{"compound": "BaZnSi", "space_group": "P63/mmc", "system": "r2SCAN structure", "method": "r2SCAN + SOC", "specific Sharvin conductance, (0001) plane [×10¹⁵ S/m²]": 0.0774, "specific Sharvin conductance, (10-10) plane [×10¹⁵ S/m²]": 0.152, "specific Sharvin conductance, (11-20) plane [×10¹⁵ S/m²]": 0.152, "specific Sharvin conductance, (10-11) plane [×10¹⁵ S/m²]": 0.146}
{"compound": "amorphous-phase In2O3", "system": "O atom (bonded to 4 In; 2.96 Å from the defect) at interstitial H (charge -1; as a hydroxyl; nearest metals In at 2.7 Å, In at 2.7 Å, In at 2.8 Å, In at 3.0 Å and In at 3.1 Å)", "method": "LAK on r2SCAN geometries", "remark": "such values missed their lab check; a learned potential made the glass; it may ionize in a larger cell; metals trap two of the electrons, and in HSE06 such forms are almost never as stable as charge +1", "C_Q(¹⁷O) [MHz]": 1.43}